First-principles data

Formula & Symmetry & System & Method & Remark & Result & experiment \\
\hline
InZrCu$_4$ intermetallic & F$\bar{4}$3m & - & PBEsol+SOC & - & near-Fermi-level density of states (DOS, window half-width ≈ 0.2 eV) 0.651 states/eV per atom & - \\
rock-salt TaC & - & +1.6% biaxial strain in the (110) plane, other dimensions held & HSE06 & - & near-Fermi-level density of states (DOS, window half-width ≈ 0.2 eV) 0.259 states/eV per atom; Fermi velocity averaged over the Fermi surface 11.62 10⁵ m/s; strain energy 14.32 meV/atom; average in-plane normal stress (+ tensile, − compressive) 12.58 GPa & - \\
Ta2Zr3 & Fmmm & - & PBEsol & - & near-Fermi-level density of states (DOS, window half-width ≈ 0.2 eV) 1.555 states/eV per atom; VRH shear modulus G 21.11 GPa; Young's modulus (Voigt–Reuss–Hill average) 59.82 GPa; isotropic Poisson ratio (VRH) 0.416; polycrystalline longitudinal sound velocity 3.750 km s⁻¹; aggregate shear-wave velocity V$_S$ 1.418 km s⁻¹ & - \\
ordered Ru$_2$ZnSn$_{0.5}$Ge$_{0.5}$ & P4/mmm & - & PBEsol & - & near-Fermi-level density of states (DOS, window half-width ≈ 0.2 eV) 1.007 states/eV per atom; VRH shear modulus G 94.34 GPa; Young's modulus (Voigt–Reuss–Hill average) 247.4 GPa; elastic tensor component C$_{11}$ 360.0 GPa; elastic tensor component C$_{12}$ 119.6 GPa; elastic tensor component C$_{13}$ 175.7 GPa & - \\
lanthanum nickel silicide (LaNi$_4$Si) & Cmmm & - & LAK & - & near-Fermi-level density of states (DOS, window half-width ≈ 0.2 eV) 0.585 states/eV per atom & - \\
L12 TaCo$_3$ & - & +2.4% biaxial strain in the (111) plane, other dimensions held & r²SCAN & - & near-Fermi-level density of states (DOS, window half-width ≈ 0.2 eV) 0.741 states/eV per atom; Fermi velocity averaged over the Fermi surface 2.797 10⁵ m/s; strain energy 26.25 meV/atom; average in-plane normal stress (+ tensile, − compressive) 14.06 GPa & - \\
CaLaCu$_4$ intermetallic & Imm2 & - & PBEsol & - & near-Fermi-level density of states (DOS, window half-width ≈ 0.2 eV) 0.563 states/eV per atom; VRH shear modulus G 24.33 GPa; Young's modulus (Voigt–Reuss–Hill average) 65.43 GPa; isotropic Poisson ratio (VRH) 0.345; polycrystalline longitudinal sound velocity 3.974 km s⁻¹; aggregate shear-wave velocity V$_S$ 1.934 km s⁻¹ & - \\
Hf$_3$S$_2$SeTe$_3$ & R3 & - & rVV10 & - & near-Fermi-level density of states (DOS, window half-width ≈ 0.2 eV) 0.183 states/eV per atom & - \\
L12 TiNi3 & Pm-3m & - & PBEsol & - & near-Fermi-level density of states (DOS, window half-width ≈ 0.2 eV) 0.452 states/eV per atom; Fermi velocity averaged over the Fermi surface 1.979 10⁵ m/s; VRH shear modulus G 109.4 GPa; Young's modulus (Voigt–Reuss–Hill average) 280.8 GPa; elastic tensor component C$_{11}$ 323.5 GPa; elastic tensor component C$_{12}$ 162.9 GPa & - \\
yttrium platinum arsenide (YPt$_5$As) & P4/mmm & - & r²SCAN & - & near-Fermi-level density of states (DOS, window half-width ≈ 0.2 eV) 0.274 states/eV per atom & - \\
lanthanum rhodium antimonide (La$_2$Rh$_2$Sb) & Immm & - & r2SCAN+SOC & - & near-Fermi-level density of states (DOS, window half-width ≈ 0.2 eV) 0.475 states/eV per atom & - \\
L21 MnCo$_2$Sn & - & +1.5% biaxial strain in the (001) plane & HSE06 & - & near-Fermi-level density of states (DOS, window half-width ≈ 0.2 eV) 0.554 states/eV per atom; spin polarisation in the vicinity of the Fermi level -60.72 %; maximum local spin moment 4.120 μB & unstrained MnCo2Sn (L2_1, Fm-3m): ordered moment = 3.6 μB (for Mn) \\
BaAuZn2 & R-3m & - & vdW-DF-cx & - & near-Fermi-level density of states (DOS, window half-width ≈ 0.2 eV) 0.701 states/eV per atom; Fermi velocity averaged over the Fermi surface 5.126 10⁵ m/s & - \\
calcium iridium arsenide (Ca$_2$Ir$_3$As) & R$\bar{3}$m & - & r2SCAN+rVV10 & - & near-Fermi-level density of states (DOS, window half-width ≈ 0.2 eV) 0.466 states/eV per atom & - \\
MoV intermetallic & Pm$\bar{3}$m & - & PBEsol & - & near-Fermi-level density of states (DOS, window half-width ≈ 0.2 eV) 0.657 states/eV per atom; Fermi velocity averaged over the Fermi surface 6.909 10⁵ m/s & - \\
IrGa$_2$ intermetallic & Fm$\bar{3}$m & - & SCAN & - & near-Fermi-level density of states (DOS, window half-width ≈ 0.2 eV) 0.395 states/eV per atom; Fermi velocity averaged over the Fermi surface 9.274 10⁵ m/s & - \\
3R-NbSe$_2$ & - & - & GFN1-xTB (tight binding) & doubtful: it relaxed to a cell whose proportions differ from the given one's by over 8% & near-Fermi-level density of states (DOS, window half-width ≈ 0.2 eV) 1.495 states/eV per atom; Fermi velocity averaged over the Fermi surface 1.234 10⁵ m/s & - \\
ZrTiCu intermetallic & I4mm & - & r²SCAN & - & near-Fermi-level density of states (DOS, window half-width ≈ 0.2 eV) 0.564 states/eV per atom; Fermi velocity averaged over the Fermi surface 3.446 10⁵ m/s & - \\
1T-VSe2 & P-3m1 & +1.6% biaxial strain in the (0001) plane & HSE06+D3(BJ) & - & near-Fermi-level density of states (DOS, window half-width ≈ 0.2 eV) 0.221 states/eV per atom; spin polarisation in the vicinity of the Fermi level 87.39 %; maximum local spin moment 1.308 μB; strain energy 4.300 meV/atom; average in-plane normal stress (+ tensile, − compressive) 2.092 GPa & - \\
TaNb2Co2Mo & Cmmm & - & LDA & - & near-Fermi-level density of states (DOS, window half-width ≈ 0.2 eV) 0.886 states/eV per atom & - \\
TaWMoAs3 & R3 & on the lattice of TaWMoP3 & HISS+SOC & - & near-Fermi-level density of states (DOS, window half-width ≈ 0.2 eV) 0.369 states/eV per atom & - \\
scandium hafnium nitride (Sc$_2$HfN) & Immm & - & r2SCAN+SOC & - & near-Fermi-level density of states (DOS, window half-width ≈ 0.2 eV) 0.738 states/eV per atom; Fermi velocity averaged over the Fermi surface 2.761 10⁵ m/s & - \\
RhPd & R-3m & - & PBEsol & - & near-Fermi-level density of states (DOS, window half-width ≈ 0.2 eV) 1.719 states/eV per atom; Fermi velocity averaged over the Fermi surface 3.770 10⁵ m/s; direction-averaged Drude plasma frequency 7.725 eV; unscreened plasma energy in the basal plane 7.646 eV; ω$_p$ ∥ c 7.881 eV; ρ × λ (directional average) 3.983 10⁻¹⁶ Ω m² & - \\
ordered Sn$_{0.25}$Si$_{0.75}$ & P$\bar{6}$m2 & on the lattice of GeSi3 & optPBE-vdW & - & near-Fermi-level density of states (DOS, window half-width ≈ 0.2 eV) 0.124 states/eV per atom & - \\
PdAuIn$_2$ intermetallic & P$\bar{3}$m1 & +3% biaxial strain in the (0001) plane, other dimensions held & r²SCAN & - & near-Fermi-level density of states (DOS, window half-width ≈ 0.2 eV) 0.408 states/eV per atom; Fermi velocity averaged over the Fermi surface 9.482 10⁵ m/s; strain energy 20.73 meV/atom; average in-plane normal stress (+ tensile, − compressive) 4.769 GPa & - \\
ordered Sr$_{1.5}$Ca$_{0.5}$Ga & P4/mmm & - & HSE06 & - & near-Fermi-level density of states (DOS, window half-width ≈ 0.2 eV) 0.547 states/eV per atom; VRH shear modulus G 16.06 GPa; Young's modulus (Voigt–Reuss–Hill average) 38.40 GPa; elastic tensor component C$_{11}$ 40.06 GPa; elastic tensor component C$_{12}$ 14.05 GPa; elastic tensor component C$_{13}$ 14.14 GPa & - \\
GaSb$_3$STe$_5$ & R3m & at 4 GPa & r2SCAN+rVV10 & - & near-Fermi-level density of states (DOS, window half-width ≈ 0.2 eV) 0.136 states/eV per atom & - \\
Mg$_4$AuAg$_2$ intermetallic & R$\bar{3}$m & - & PBEsol & - & near-Fermi-level density of states (DOS, window half-width ≈ 0.2 eV) 0.272 states/eV per atom; VRH shear modulus G 30.17 GPa; Young's modulus (Voigt–Reuss–Hill average) 77.81 GPa; elastic tensor component C$_{11}$ 108.9 GPa; elastic tensor component C$_{12}$ 53.92 GPa; elastic tensor component C$_{13}$ 32.79 GPa & - \\
TiTaNbRu3 & P4mm & - & PBEsol+SOC & - & near-Fermi-level density of states (DOS, window half-width ≈ 0.2 eV) 0.791 states/eV per atom & - \\
Sr$_2$MgAg intermetallic & R3m & - & r2SCAN+SOC & - & near-Fermi-level density of states (DOS, window half-width ≈ 0.2 eV) 0.750 states/eV per atom; Fermi velocity averaged over the Fermi surface 5.051 10⁵ m/s & - \\
YSi2 & P6/mmm & +1.2% uniaxial strain along [1-100] & PBEsol & - & near-Fermi-level density of states (DOS, window half-width ≈ 0.2 eV) 0.570 states/eV per atom; Fermi velocity averaged over the Fermi surface 6.925 10⁵ m/s; uniaxial stress (+ tensile, − compressive) -1.402 GPa & - \\
A15 Ti$_3$Ir & Pm$\bar{3}$n & - & WC & - & near-Fermi-level density of states (DOS, window half-width ≈ 0.2 eV) 1.363 states/eV per atom & - \\